First-principles data

* low-density a-InGaZnO$_4$ (ρ = 4.75 g/cm³), O atom (bonded to 2 In and 1 Ga; 3.34 Å from the defect) at interstitial H (charge +1; as a hydroxyl; nearest metals Ga at 2.4 Å, In at 2.6 Å, Zn at 2.8 Å, Ga at 3.2 Å and Zn at 3.3 Å): HSE06 on r²SCAN geometries (remark: such values missed their lab check; a learned potential made the glass) ¹⁷O quadrupolar coupling constant C_Q 6.15 MHz